Relaxed structures from a DFT study of a Ga vacancy near the interface of pseudomorphic Al0.5Ga0.5N on GaN(0001)

They can include metastable forms and reference structures, such as a clean host or a free molecule. Learned potentials proposed many of the starting structures, and made any amorphous part.

A periodic cell (Al40Ga119N160, charge +2, net moment 1 μB), relaxed in r2SCAN:
319
Lattice="12.7344 0 0 0 11.0283 0 0 0 25.6158" pbc="T T T"
N 6.35 1.804 0.442
N 0.001 1.846 0.716
N 3.171 1.843 0.673
N 9.556 1.845 0.674
N 1.593 4.589 0.67
N 4.773 4.591 0.7
N 7.967 4.594 0.668
N 11.144 4.593 0.716
N -0.001 7.347 0.67
N 3.18 7.34 0.712
N 6.367 7.343 0.674
N 9.56 7.345 0.713
N 1.594 10.109 0.715
N 4.775 10.083 0.672
N 7.957 10.088 0.715
N 11.14 10.109 0.671
Ga 1.567 0.913 1.348
Ga 11.167 0.907 1.336
Ga 3.157 3.666 1.348
Ga 1.578 6.423 1.338
Ga 3.163 9.168 1.347
Ga 6.362 9.177 1.345
Ga 9.579 9.174 1.346
Ga 12.73 9.181 1.331
Ga 4.596 0.806 1.369
Ga 8.136 0.814 1.383
Ga 0.007 3.679 1.351
Ga 9.575 3.665 1.358
Ga 6.374 3.875 1.4
Ga 11.159 6.432 1.351
Ga 4.77 6.466 1.352
Ga 7.966 6.472 1.351
N 1.594 0.917 3.295
N 4.778 0.916 3.267
N 7.954 0.92 3.276
N 11.138 0.915 3.288
N 0.002 3.675 3.298
N 3.183 3.673 3.289
N 6.371 3.668 3.28
N 9.55 3.674 3.295
N 1.59 6.429 3.289
N 4.778 6.425 3.293
N 7.957 6.425 3.291
N 11.144 6.432 3.297
N 3.186 9.187 3.294
N 6.365 9.181 3.292
N 9.551 9.188 3.293
N 12.732 9.187 3.286
Ga -0.001 1.837 3.941
Ga 3.171 1.842 3.947
Ga 6.365 1.828 3.933
Ga 1.586 4.598 3.945
Ga 11.151 4.598 3.944
Ga 3.177 7.347 3.941
Ga 6.367 7.345 3.949
Ga 9.557 7.35 3.943
Ga 0.001 7.353 3.941
Ga 1.587 10.104 3.938
Ga 4.776 10.089 3.948
Ga 7.957 10.089 3.945
Ga 11.147 10.105 3.941
Ga 9.564 1.841 3.951
Ga 4.757 4.597 3.951
Ga 7.979 4.598 3.956
N -0.001 1.835 5.887
N 3.186 1.835 5.885
N 6.366 1.835 5.869
N 9.548 1.835 5.887
N 1.593 4.592 5.889
N 4.777 4.59 5.886
N 7.957 4.591 5.889
N 11.141 4.592 5.889
N 0 7.349 5.888
N 3.185 7.348 5.886
N 6.367 7.349 5.89
N 9.549 7.349 5.887
N 1.591 10.106 5.885
N 4.776 10.109 5.885
N 7.957 10.109 5.884
N 11.142 10.107 5.887
Ga 1.589 0.914 6.533
Ga 4.774 0.916 6.534
Ga 7.957 0.916 6.535
Ga 11.144 0.914 6.534
Ga -0.001 3.673 6.535
Ga 3.181 3.673 6.536
Ga 6.366 3.672 6.537
Ga 9.553 3.674 6.537
Ga 1.591 6.431 6.534
Ga 4.774 6.432 6.537
Ga 7.959 6.433 6.538
Ga 11.143 6.431 6.535
Ga 0 9.187 6.532
Ga 3.18 9.187 6.533
Ga 6.367 9.188 6.535
Ga 9.552 9.188 6.534
N 1.591 0.917 8.481
N 4.776 0.918 8.477
N 7.956 0.918 8.48
N 11.14 0.918 8.479
N 3.184 3.674 8.48
N 6.366 3.672 8.481
N 9.549 3.674 8.481
N 12.733 3.674 8.483
N 1.591 6.431 8.48
N 4.774 6.43 8.483
N 7.957 6.43 8.482
N 11.141 6.431 8.483
N -0.001 9.189 8.479
N 3.183 9.188 8.481
N 6.366 9.188 8.479
N 9.548 9.188 8.482
Ga 3.183 1.837 9.122
Ga 6.365 1.835 9.128
Ga 9.551 1.837 9.123
Ga 12.732 1.836 9.124
Ga 1.592 4.594 9.122
Ga 4.773 4.592 9.127
Ga 7.959 4.593 9.124
Ga 11.141 4.593 9.125
Ga 3.181 7.35 9.125
Ga 9.549 7.35 9.125
Ga 0 7.352 9.121
Ga 6.367 7.35 9.124
Ga 1.589 10.107 9.123
Ga 4.775 10.108 9.122
Ga 7.957 10.107 9.125
Ga 11.143 10.108 9.121
N 3.185 1.838 11.072
N 6.363 1.836 11.079
N 9.55 1.838 11.072
N 12.73 1.835 11.076
N 1.593 4.595 11.072
N 4.772 4.592 11.079
N 7.959 4.595 11.073
N 11.138 4.592 11.078
N 3.181 7.349 11.077
N 9.546 7.35 11.078
N 0.001 7.352 11.071
N 6.368 7.352 11.073
N 1.588 10.107 11.075
N 4.776 10.11 11.071
N 7.955 10.108 11.077
N 11.143 10.109 11.07
Ga 1.591 0.918 11.706
Ga 4.772 0.917 11.719
Ga 7.959 0.919 11.709
Ga 11.139 0.917 11.717
Ga 0 3.675 11.707
Ga 3.18 3.674 11.719
Ga 6.367 3.676 11.711
Ga 9.547 3.674 11.72
Ga 1.588 6.431 11.717
Ga 4.775 6.433 11.709
Ga 7.956 6.431 11.72
Ga 11.143 6.433 11.707
Ga 3.183 9.19 11.706
Ga 6.364 9.188 11.717
Ga 9.551 9.19 11.707
Ga 12.731 9.188 11.717
N 1.622 0.937 13.657
N 4.744 0.902 13.684
N 7.988 0.938 13.662
N 11.11 0.901 13.681
N 0.03 3.694 13.658
N 3.152 3.659 13.685
N 6.397 3.695 13.664
N 9.517 3.659 13.686
N 1.559 6.416 13.682
N 7.926 6.414 13.686
N 4.805 6.45 13.663
N 11.173 6.452 13.659
N 3.213 9.209 13.658
N 6.335 9.172 13.682
N 9.581 9.209 13.658
N 12.702 9.173 13.681
Ga 0 1.839 14.273
Al 3.181 1.837 14.261
Ga 6.367 1.84 14.278
Al 9.55 1.838 14.262
Al 1.59 4.596 14.26
Ga 4.776 4.595 14.279
Al 7.957 4.595 14.268
Ga 11.143 4.597 14.272
Al -0.001 7.354 14.261
Ga 3.182 7.354 14.272
Al 6.366 7.353 14.262
Ga 9.552 7.354 14.273
Ga 1.591 10.11 14.273
Al 4.774 10.108 14.261
Ga 7.959 10.109 14.273
Al 11.142 10.11 14.261
N 3.148 1.818 16.158
N 9.517 1.819 16.16
N 0.028 1.856 16.234
N 6.395 1.858 16.245
N 1.556 4.578 16.158
N 4.805 4.612 16.248
N 7.922 4.576 16.172
N 11.171 4.614 16.234
N 6.333 7.336 16.161
N 12.7 7.335 16.159
N 3.21 7.372 16.234
N 9.58 7.371 16.235
N 1.62 10.127 16.234
N 4.741 10.09 16.158
N 7.987 10.127 16.234
N 11.108 10.091 16.159
Al 1.593 0.921 16.794
Ga 4.762 0.912 16.793
Al 7.965 0.92 16.791
Ga 11.135 0.914 16.798
Al 0.002 3.679 16.792
Ga 3.167 3.668 16.79
Al 6.37 3.678 16.805
Ga 9.547 3.67 16.794
Ga 1.581 6.431 16.795
Al 4.777 6.443 16.788
Ga 7.951 6.436 16.793
Al 11.146 6.438 16.793
Al 3.185 9.195 16.794
Ga 6.358 9.19 16.798
Al 9.554 9.196 16.794
Ga 12.725 9.188 16.797
N 1.626 0.941 18.693
N 7.995 0.937 18.69
N 0.032 3.697 18.691
N 6.399 3.696 18.733
N 4.807 6.463 18.691
N 11.177 6.456 18.692
N 3.216 9.214 18.693
N 9.585 9.215 18.692
N 4.738 0.897 18.759
N 11.108 0.903 18.762
N 3.143 3.655 18.76
N 9.521 3.659 18.763
N 1.558 6.416 18.761
N 7.928 6.422 18.763
N 6.333 9.176 18.763
N 12.701 9.175 18.762
Ga 0.005 1.842 19.323
Al 3.178 1.83 19.329
Ga 6.371 1.805 19.302
Al 9.545 1.833 19.326
Al 1.579 4.596 19.319
Ga 4.751 4.616 19.279
Al 7.976 4.608 19.296
Ga 11.154 4.603 19.319
Ga 3.182 7.365 19.32
Al 6.363 7.359 19.32
Ga 9.564 7.366 19.32
Al 12.729 7.355 19.322
Ga 1.596 10.116 19.325
Al 4.768 10.107 19.332
Ga 7.966 10.113 19.33
Al 11.138 10.111 19.325
N 3.153 1.818 21.224
N 9.508 1.822 21.223
N 1.554 4.577 21.219
N 7.93 4.585 21.229
N 6.332 7.333 21.221
N 12.698 7.335 21.22
N 4.742 10.096 21.227
N 11.105 10.093 21.223
N 0.03 1.858 21.289
N 6.393 1.853 21.302
N 4.789 4.621 21.289
N 11.171 4.616 21.291
N 3.215 7.372 21.29
N 9.582 7.375 21.291
N 1.623 10.129 21.293
N 7.984 10.134 21.294
Al 6.356 3.674 21.551
Al 0.003 3.677 21.846
Ga 3.156 3.658 21.838
Ga 9.557 3.66 21.839
Ga 1.58 6.432 21.845
Al 11.149 6.44 21.849
Al 4.778 6.451 21.842
Ga 7.952 6.452 21.837
Al 1.595 0.922 21.854
Ga 4.772 0.917 21.918
Al 7.955 0.928 21.903
Ga 11.131 0.917 21.853
Al 3.189 9.199 21.853
Ga 6.357 9.196 21.852
Al 9.552 9.204 21.855
Ga 12.725 9.19 21.851
N 0.04 3.695 23.749
N 4.817 6.454 23.748
N 4.641 0.835 23.827
N 1.614 0.945 23.755
N 8.084 0.892 23.756
N 11.121 0.908 23.82
N 3.153 3.654 23.811
N 9.517 3.657 23.812
N 1.555 6.407 23.814
N 7.931 6.425 23.81
N 11.183 6.45 23.752
N 3.214 9.191 23.755
N 6.333 9.157 23.82
N 9.591 9.206 23.755
N 12.7 9.171 23.817
Ga 0.004 1.839 24.372
Al 3.178 1.82 24.378
Al 9.546 1.821 24.378
Al 1.578 4.597 24.387
Ga 4.7 4.644 24.38
Ga 11.177 4.604 24.378
Al 8.115 4.692 24.431
Al 0 7.356 24.384
Ga 3.165 7.36 24.373
Al 6.367 7.358 24.389
Ga 9.586 7.381 24.373
Ga 1.597 10.115 24.369
Al 4.773 10.098 24.374
Ga 7.953 10.129 24.358
Al 11.141 10.115 24.379
N 6.335 1.955 24.873

A periodic cell (Al40Ga119N160, charge +1, net moment 2 μB), relaxed in r2SCAN:
319
Lattice="12.7344 0 0 0 11.0283 0 0 0 25.6158" pbc="T T T"
N 0.002 1.841 0.731
N 3.17 1.843 0.689
N 9.562 1.843 0.693
N 1.589 4.595 0.685
N 4.768 4.601 0.734
N 7.97 4.6 0.693
N 11.147 4.598 0.731
N 6.367 7.346 0.685
N -0.001 7.352 0.683
N 3.182 7.351 0.731
N 9.557 7.353 0.731
N 1.594 10.111 0.728
N 4.773 10.092 0.689
N 7.963 10.097 0.734
N 11.142 10.11 0.683
N 6.368 1.837 0.87
Ga 4.759 0.907 1.304
Ga 7.977 0.914 1.32
Ga 11.144 0.915 1.341
Ga 3.177 3.675 1.345
Ga 6.375 3.691 1.32
Ga 9.552 3.675 1.347
Ga 1.586 6.429 1.338
Ga 7.959 6.435 1.34
Ga 6.364 9.182 1.343
Ga 12.73 9.188 1.334
Ga 1.594 0.921 1.351
Ga 0.007 3.68 1.351
Ga 4.78 6.439 1.35
Ga 11.152 6.436 1.35
Ga 3.185 9.188 1.351
Ga 9.563 9.191 1.35
N 1.59 0.919 3.307
N 4.765 0.913 3.288
N 7.966 0.916 3.297
N 11.142 0.917 3.3
N 0.001 3.677 3.307
N 3.178 3.676 3.302
N 6.368 3.685 3.297
N 9.55 3.676 3.304
N 1.587 6.431 3.299
N 4.775 6.436 3.306
N 7.957 6.435 3.3
N 11.144 6.434 3.307
N 3.181 9.189 3.306
N 6.364 9.187 3.301
N 9.554 9.19 3.306
N 12.731 9.189 3.297
Ga 3.182 1.837 3.935
Ga 6.363 1.837 3.911
Ga 9.548 1.837 3.936
Ga 12.73 1.838 3.938
Ga 1.589 4.596 3.941
Ga 4.772 4.595 3.932
Ga 7.956 4.596 3.936
Ga 11.14 4.596 3.938
Ga 3.178 7.351 3.936
Ga 6.365 7.352 3.941
Ga 9.548 7.352 3.937
Ga 12.732 7.354 3.939
Ga 1.587 10.108 3.936
Ga 4.772 10.11 3.935
Ga 7.956 10.109 3.932
Ga 11.141 10.11 3.939
N -0.001 1.838 5.892
N 3.183 1.838 5.891
N 6.366 1.837 5.877
N 9.551 1.838 5.891
N 1.591 4.595 5.895
N 4.774 4.595 5.889
N 7.959 4.595 5.891
N 11.142 4.595 5.893
N 0 7.352 5.893
N 3.182 7.351 5.891
N 6.367 7.351 5.894
N 9.55 7.352 5.892
N 1.591 10.109 5.891
N 4.775 10.109 5.89
N 7.958 10.108 5.889
N 11.143 10.109 5.893
Ga 1.593 0.918 6.531
Ga 4.779 0.919 6.525
Ga 7.957 0.919 6.525
Ga 11.144 0.919 6.531
Ga 0.001 3.675 6.533
Ga 3.186 3.675 6.529
Ga 6.368 3.672 6.525
Ga 9.552 3.675 6.53
Ga 1.593 6.433 6.532
Ga 4.776 6.431 6.531
Ga 7.96 6.432 6.531
Ga 11.144 6.433 6.532
Ga 0.002 9.19 6.532
Ga 3.185 9.19 6.53
Ga 6.369 9.19 6.529
Ga 9.551 9.19 6.531
N 1.59 0.918 8.483
N 4.774 0.919 8.478
N 7.956 0.919 8.48
N 11.141 0.919 8.482
N 3.182 3.676 8.48
N 6.365 3.675 8.48
N 9.549 3.676 8.481
N 12.732 3.676 8.485
N 1.59 6.433 8.482
N 4.773 6.432 8.483
N 7.957 6.433 8.481
N 11.14 6.433 8.485
N 3.182 9.19 8.483
N 6.365 9.19 8.48
N 9.548 9.19 8.483
N 12.733 9.19 8.482
Ga 3.182 1.838 9.121
Ga 6.363 1.837 9.123
Ga 9.548 1.838 9.121
Ga 12.73 1.837 9.125
Ga 1.59 4.595 9.122
Ga 4.772 4.594 9.123
Ga 7.956 4.595 9.121
Ga 11.138 4.594 9.125
Ga 3.18 7.351 9.125
Ga 6.365 7.353 9.121
Ga 9.546 7.352 9.125
Ga 12.732 7.353 9.123
Ga 1.588 10.108 9.125
Ga 4.774 10.11 9.12
Ga 7.954 10.109 9.123
Ga 11.14 10.11 9.122
N 3.184 1.839 11.07
N 6.363 1.836 11.075
N 9.551 1.839 11.07
N 12.73 1.836 11.077
N 1.592 4.596 11.071
N 4.771 4.593 11.075
N 7.959 4.596 11.07
N 11.138 4.593 11.077
N 0 7.353 11.072
N 3.179 7.351 11.076
N 6.367 7.353 11.07
N 9.546 7.351 11.077
N 1.587 10.107 11.077
N 4.776 10.11 11.07
N 7.954 10.108 11.075
N 11.143 10.11 11.071
Ga 1.592 0.919 11.71
Ga 4.772 0.917 11.72
Ga 7.959 0.919 11.71
Ga 11.139 0.917 11.721
Ga 0 3.676 11.71
Ga 3.181 3.674 11.72
Ga 6.367 3.676 11.71
Ga 9.547 3.674 11.72
Ga 1.589 6.432 11.721
Ga 4.776 6.433 11.709
Ga 7.956 6.431 11.72
Ga 11.143 6.434 11.71
Ga 3.184 9.191 11.71
Ga 6.364 9.189 11.72
Ga 9.551 9.191 11.71
Ga 12.731 9.189 11.721
N 1.622 0.937 13.658
N 4.743 0.901 13.681
N 7.989 0.937 13.658
N 11.11 0.901 13.682
N 0.03 3.694 13.658
N 3.151 3.658 13.681
N 6.397 3.694 13.658
N 9.518 3.658 13.682
N 1.559 6.415 13.682
N 7.926 6.415 13.681
N 4.805 6.451 13.658
N 11.173 6.452 13.658
N 3.213 9.208 13.658
N 6.334 9.172 13.681
N 9.581 9.208 13.658
N 12.702 9.172 13.682
Ga 0 1.839 14.279
Al 3.182 1.838 14.267
Ga 6.367 1.838 14.279
Al 9.549 1.838 14.267
Al 1.59 4.595 14.267
Ga 4.775 4.596 14.279
Al 7.957 4.595 14.267
Ga 11.143 4.596 14.279
Ga 3.183 7.353 14.279
Al 6.366 7.352 14.266
Ga 9.55 7.353 14.279
Al 12.733 7.352 14.268
Ga 1.591 10.11 14.28
Al 4.774 10.109 14.267
Ga 7.959 10.11 14.279
Al 11.141 10.109 14.267
N 3.149 1.818 16.159
N 9.516 1.818 16.16
N 0.028 1.855 16.235
N 6.395 1.855 16.235
N 1.557 4.576 16.159
N 4.803 4.612 16.235
N 7.924 4.576 16.159
N 11.171 4.613 16.234
N 6.333 7.332 16.158
N 12.7 7.333 16.161
N 3.212 7.369 16.235
N 9.579 7.369 16.235
N 1.62 10.126 16.235
N 4.741 10.089 16.16
N 7.987 10.126 16.235
N 11.109 10.09 16.16
Al 1.594 0.921 16.801
Ga 4.766 0.913 16.805
Al 7.962 0.921 16.801
Ga 11.134 0.914 16.805
Al 0.003 3.679 16.801
Ga 3.173 3.671 16.804
Al 6.37 3.678 16.8
Ga 9.542 3.672 16.803
Ga 1.582 6.428 16.806
Al 4.778 6.436 16.8
Ga 7.949 6.429 16.805
Al 11.146 6.436 16.802
Al 3.186 9.192 16.801
Ga 6.357 9.184 16.804
Al 9.555 9.192 16.801
Ga 12.725 9.186 16.807
N 1.625 0.939 18.694
N 7.992 0.939 18.695
N 0.033 3.696 18.695
N 6.401 3.695 18.695
N 4.809 6.454 18.693
N 11.177 6.454 18.695
N 3.216 9.21 18.695
N 9.586 9.21 18.694
N 4.742 0.899 18.764
N 11.11 0.9 18.764
N 3.148 3.657 18.761
N 9.519 3.658 18.76
N 1.558 6.415 18.765
N 7.926 6.415 18.763
N 6.333 9.168 18.762
N 12.701 9.172 18.767
Ga 0.006 1.843 19.334
Al 3.177 1.836 19.33
Ga 6.372 1.841 19.329
Al 9.547 1.837 19.327
Al 1.585 4.593 19.332
Ga 4.778 4.6 19.328
Al 7.956 4.593 19.327
Ga 11.149 4.6 19.333
Al 6.362 7.347 19.334
Ga 3.19 7.356 19.334
Ga 9.557 7.356 19.334
Al 12.729 7.35 19.333
Ga 1.599 10.114 19.335
Al 4.77 10.104 19.331
Ga 7.964 10.11 19.328
Al 11.136 10.107 19.334
N 3.147 1.82 21.22
N 9.514 1.822 21.218
N 1.554 4.575 21.226
N 7.927 4.572 21.218
N 6.331 7.325 21.229
N 12.698 7.334 21.227
N 4.742 10.084 21.221
N 11.104 10.091 21.229
N 0.03 1.857 21.297
N 6.394 1.853 21.303
N 4.801 4.61 21.287
N 11.173 4.614 21.297
N 3.215 7.368 21.297
N 9.581 7.37 21.297
N 1.624 10.128 21.299
N 7.985 10.122 21.288
Al 7.957 0.922 21.848
Al 6.369 3.672 21.847
Al 1.597 0.924 21.862
Ga 4.774 0.917 21.859
Ga 11.13 0.918 21.862
Al 0.003 3.679 21.862
Ga 3.173 3.67 21.858
Ga 9.541 3.671 21.86
Ga 1.582 6.429 21.86
Al 4.778 6.429 21.863
Ga 7.952 6.423 21.862
Al 11.146 6.437 21.862
Al 3.19 9.192 21.863
Ga 6.357 9.181 21.859
Al 9.551 9.194 21.864
Ga 12.724 9.188 21.862
N 8.168 0.839 23.712
N 6.404 3.899 23.712
N 4.547 0.785 23.77
N 1.613 0.942 23.762
N 11.117 0.905 23.826
N 0.035 3.699 23.762
N 3.137 3.662 23.824
N 9.528 3.663 23.827
N 1.551 6.413 23.825
N 7.937 6.419 23.828
N 4.802 6.454 23.764
N 11.182 6.456 23.762
N 3.21 9.195 23.763
N 6.333 9.153 23.825
N 9.589 9.205 23.763
N 12.698 9.174 23.827
Ga 0.001 1.847 24.389
Al 3.149 1.86 24.413
Al 9.571 1.86 24.416
Al 1.582 4.599 24.396
Ga 4.755 4.592 24.404
Al 7.991 4.603 24.416
Ga 11.155 4.604 24.388
Ga 3.179 7.346 24.389
Al 6.366 7.335 24.395
Ga 9.564 7.357 24.389
Al 12.731 7.356 24.395
Ga 1.596 10.114 24.384
Al 4.776 10.064 24.412
Ga 7.949 10.09 24.402
Al 11.137 10.112 24.394

A periodic cell (Al40Ga119N160, charge -1), relaxed in r2SCAN:
319
Lattice="12.7344 0 0 0 11.0283 0 0 0 25.6158" pbc="T T T"
N 3.161 1.841 0.697
N 9.555 1.845 0.692
N 12.731 1.844 0.74
N 1.586 4.595 0.69
N 4.766 4.601 0.736
N 7.966 4.602 0.694
N 11.145 4.599 0.736
N 3.177 7.348 0.739
N 6.364 7.347 0.688
N 9.556 7.355 0.738
N 12.731 7.353 0.688
N 1.588 10.112 0.734
N 4.763 10.089 0.694
N 7.957 10.101 0.732
N 11.138 10.112 0.687
N 6.348 1.836 0.901
Ga 4.76 0.911 1.304
Ga 7.951 0.925 1.306
Ga 11.132 0.919 1.34
Ga 3.178 3.672 1.342
Ga 6.369 3.675 1.312
Ga 9.543 3.675 1.341
Ga 1.582 6.428 1.341
Ga 4.777 6.435 1.348
Ga 7.953 6.432 1.338
Ga 6.357 9.187 1.336
Ga 9.551 9.197 1.347
Ga 12.724 9.19 1.337
Ga 1.589 0.923 1.354
Ga 0.003 3.682 1.355
Ga 11.146 6.438 1.353
Ga 3.181 9.188 1.352
N 1.583 0.919 3.313
N 4.752 0.908 3.304
N 7.965 0.915 3.303
N 11.138 0.918 3.304
N 3.175 3.676 3.306
N 6.365 3.691 3.307
N 9.547 3.677 3.305
N 12.732 3.678 3.313
N 1.583 6.431 3.305
N 4.772 6.437 3.31
N 7.955 6.436 3.303
N 11.142 6.434 3.312
N 3.175 9.187 3.312
N 6.36 9.187 3.302
N 9.551 9.191 3.308
N 12.727 9.189 3.301
Ga 3.178 1.836 3.934
Ga 6.358 1.836 3.892
Ga 9.545 1.838 3.929
Ga 12.728 1.838 3.934
Ga 1.589 4.595 3.938
Ga 4.772 4.596 3.928
Ga 7.955 4.597 3.93
Ga 11.138 4.595 3.934
Ga 3.178 7.35 3.932
Ga 6.364 7.353 3.934
Ga 9.547 7.353 3.931
Ga 12.731 7.354 3.937
Ga 1.585 10.108 3.933
Ga 4.769 10.108 3.932
Ga 7.954 10.11 3.924
Ga 11.138 10.111 3.934
N 3.177 1.839 5.897
N 6.362 1.837 5.876
N 9.547 1.838 5.893
N 12.729 1.838 5.896
N 1.587 4.596 5.898
N 4.77 4.595 5.893
N 7.956 4.596 5.894
N 11.139 4.596 5.896
N 3.179 7.351 5.895
N 6.364 7.351 5.895
N 9.547 7.352 5.894
N 12.731 7.353 5.897
N 1.587 10.109 5.895
N 4.771 10.107 5.895
N 7.954 10.108 5.89
N 11.139 10.109 5.896
Ga 1.587 0.919 6.524
Ga 4.774 0.92 6.514
Ga 7.95 0.92 6.514
Ga 11.137 0.919 6.523
Ga 3.18 3.676 6.523
Ga 6.363 3.671 6.514
Ga 9.546 3.676 6.521
Ga 12.73 3.676 6.525
Ga 1.588 6.433 6.525
Ga 4.771 6.432 6.523
Ga 7.955 6.433 6.522
Ga 11.138 6.433 6.524
Ga 3.179 9.189 6.523
Ga 6.364 9.19 6.521
Ga 9.545 9.191 6.522
Ga 12.73 9.191 6.525
N 1.587 0.918 8.485
N 4.772 0.919 8.477
N 7.954 0.919 8.479
N 11.139 0.919 8.482
N 3.18 3.676 8.482
N 6.363 3.675 8.479
N 9.547 3.676 8.481
N 12.73 3.676 8.486
N 1.588 6.433 8.484
N 4.772 6.433 8.484
N 7.956 6.433 8.482
N 11.139 6.433 8.486
N 3.179 9.189 8.485
N 6.364 9.19 8.481
N 9.547 9.19 8.484
N 12.731 9.19 8.483
Ga 3.182 1.838 9.111
Ga 6.362 1.837 9.112
Ga 9.547 1.838 9.111
Ga 12.729 1.837 9.117
Ga 1.59 4.595 9.114
Ga 4.772 4.593 9.114
Ga 7.956 4.595 9.111
Ga 11.137 4.594 9.116
Ga 3.18 7.351 9.116
Ga 6.365 7.353 9.112
Ga 9.546 7.352 9.116
Ga 12.732 7.352 9.115
Ga 1.587 10.108 9.117
Ga 4.773 10.11 9.111
Ga 7.954 10.11 9.113
Ga 11.14 10.11 9.114
N 3.183 1.839 11.068
N 6.362 1.836 11.072
N 9.55 1.839 11.068
N 12.729 1.836 11.076
N 1.592 4.596 11.07
N 4.771 4.593 11.074
N 7.958 4.596 11.068
N 11.138 4.593 11.076
N 0 7.353 11.071
N 3.179 7.35 11.076
N 6.367 7.353 11.069
N 9.546 7.351 11.075
N 1.587 10.107 11.076
N 4.775 10.11 11.068
N 7.954 10.108 11.073
N 11.142 10.11 11.07
Ga 1.591 0.919 11.703
Ga 4.771 0.917 11.712
Ga 7.957 0.919 11.701
Ga 11.138 0.918 11.713
Ga -0.001 3.676 11.703
Ga 3.18 3.674 11.713
Ga 6.366 3.676 11.701
Ga 9.546 3.674 11.713
Ga 1.588 6.432 11.715
Ga 4.774 6.433 11.702
Ga 7.954 6.431 11.712
Ga 11.141 6.434 11.704
Ga 3.183 9.191 11.703
Ga 6.363 9.189 11.712
Ga 9.549 9.191 11.703
Ga 12.73 9.189 11.714
N 1.623 0.937 13.655
N 4.743 0.9 13.677
N 7.99 0.937 13.653
N 11.111 0.901 13.678
N 0.031 3.694 13.655
N 3.151 3.658 13.678
N 6.398 3.694 13.653
N 9.519 3.658 13.678
N 1.56 6.415 13.68
N 7.927 6.415 13.677
N 4.806 6.451 13.654
N 11.174 6.452 13.655
N 3.214 9.208 13.655
N 6.335 9.172 13.677
N 9.581 9.209 13.655
N 12.702 9.172 13.68
Ga 0.001 1.839 14.276
Al 3.183 1.837 14.263
Ga 6.367 1.838 14.275
Al 9.55 1.837 14.262
Al 1.591 4.595 14.264
Ga 4.776 4.595 14.276
Al 7.958 4.595 14.262
Ga 11.144 4.596 14.275
Al 0 7.352 14.265
Ga 3.184 7.353 14.277
Al 6.366 7.352 14.262
Ga 9.551 7.353 14.276
Ga 1.593 10.11 14.277
Al 4.775 10.109 14.263
Ga 7.959 10.11 14.276
Al 11.142 10.109 14.264
N 3.151 1.818 16.155
N 9.518 1.818 16.154
N 0.031 1.855 16.231
N 6.397 1.855 16.228
N 1.559 4.576 16.156
N 4.806 4.612 16.23
N 7.926 4.576 16.154
N 11.174 4.613 16.23
N 6.334 7.332 16.153
N 12.702 7.334 16.158
N 3.214 7.369 16.232
N 9.581 7.369 16.23
N 1.622 10.126 16.232
N 4.742 10.089 16.155
N 7.989 10.126 16.23
N 11.11 10.089 16.155
Al 1.598 0.922 16.803
Ga 4.769 0.914 16.809
Al 7.963 0.922 16.802
Ga 11.135 0.914 16.806
Al 0.006 3.679 16.802
Ga 3.176 3.67 16.807
Al 6.372 3.677 16.802
Ga 9.544 3.672 16.803
Ga 1.585 6.428 16.809
Al 4.781 6.435 16.802
Ga 7.951 6.428 16.807
Al 11.148 6.436 16.803
Al 3.189 9.193 16.804
Ga 6.358 9.184 16.807
Al 9.556 9.193 16.802
Ga 12.727 9.186 16.81
N 1.629 0.939 18.692
N 7.994 0.94 18.689
N 0.037 3.697 18.692
N 6.404 3.693 18.689
N 4.812 6.452 18.69
N 11.18 6.454 18.693
N 3.219 9.21 18.693
N 9.588 9.21 18.69
N 4.745 0.899 18.759
N 11.113 0.9 18.759
N 3.152 3.656 18.758
N 9.523 3.659 18.753
N 1.561 6.414 18.764
N 7.928 6.415 18.759
N 6.334 9.168 18.758
N 12.704 9.173 18.765
Ga 0.01 1.842 19.342
Al 3.184 1.834 19.341
Al 9.547 1.837 19.331
Al 1.59 4.591 19.339
Ga 4.785 4.596 19.34
Al 7.957 4.59 19.333
Ga 11.152 4.599 19.34
Al 6.364 7.347 19.341
Ga 3.196 7.356 19.343
Ga 9.558 7.357 19.343
Al 12.732 7.35 19.34
Ga 1.603 10.114 19.344
Al 4.773 10.107 19.343
Ga 7.965 10.113 19.338
Al 11.137 10.108 19.34
Ga 6.374 1.84 19.352
N 3.151 1.821 21.221
N 9.524 1.826 21.209
N 1.559 4.575 21.227
N 7.937 4.573 21.212
N 6.335 7.323 21.229
N 12.702 7.335 21.228
N 4.744 10.082 21.223
N 11.107 10.092 21.229
N 0.036 1.857 21.296
N 6.402 1.853 21.303
N 4.805 4.608 21.286
N 11.181 4.616 21.296
N 3.218 7.367 21.297
N 9.586 7.371 21.297
N 1.627 10.128 21.301
N 7.988 10.119 21.282
Al 1.607 0.925 21.875
Ga 4.784 0.918 21.921
Al 7.967 0.924 21.884
Ga 11.129 0.922 21.874
Al 0.009 3.679 21.871
Ga 3.183 3.665 21.873
Al 6.383 3.671 21.894
Ga 9.543 3.67 21.869
Ga 1.587 6.427 21.871
Al 4.785 6.424 21.879
Ga 7.953 6.418 21.878
Al 11.149 6.438 21.871
Al 3.196 9.193 21.878
Ga 6.358 9.183 21.872
Al 9.551 9.198 21.875
Ga 12.726 9.19 21.873
N 8.187 0.843 23.704
N 6.421 3.897 23.715
N 4.546 0.783 23.793
N 1.605 0.942 23.768
N 11.132 0.908 23.829
N 0.039 3.701 23.766
N 3.143 3.659 23.83
N 9.533 3.668 23.827
N 1.549 6.408 23.829
N 7.947 6.435 23.833
N 4.8 6.459 23.771
N 11.186 6.456 23.765
N 3.196 9.177 23.77
N 6.329 9.16 23.828
N 9.596 9.201 23.767
N 12.697 9.172 23.831
Al 3.179 1.842 24.414
Ga 0.004 1.851 24.402
Al 9.548 1.85 24.408
Al 1.591 4.593 24.404
Ga 4.797 4.57 24.397
Al 7.966 4.597 24.408
Ga 11.152 4.603 24.395
Ga 3.182 7.341 24.399
Al 6.366 7.342 24.4
Ga 9.565 7.363 24.398
Al 12.732 7.354 24.403
Ga 1.6 10.115 24.392
Al 4.762 10.092 24.409
Ga 7.946 10.131 24.392
Al 11.134 10.116 24.4
